Computed values

Q: What does r2SCAN+rVV10 give for trigonal Cs2RbBi2Cl9 [P321]?
A: The atomic volume is 33 Å³ per atom.

Q: What does r2SCAN+U give for Fr3Pu2Cl8 [P-1]?
A: The dNN(Pu–Cl) is 2.75 angstrom and the dNN(Fr–Cl) is 3.47 angstrom.

Q: What does r²SCAN give for orthorhombic ZrZnSi [Pnma]?
A: The principal EFG component Vzz at the Zr site is -3.39 ×10²¹ V/m², the EFG asymmetry (Zr) is 0.19, the Zr NQCC (absolute value) is 14.4 MHz, the max. NQR freq. (Zr) is 4.29 MHz, the principal EFG component Vzz at the Zn site is 2.80 ×10²¹ V/m² and the EFG asymmetry (Zn) is 0.30.

Q: What does r2SCAN+U give for monoclinic NaUI4Br2 [C2]?
A: The total magnetic moment per atom is 0.0 μ_B/atom.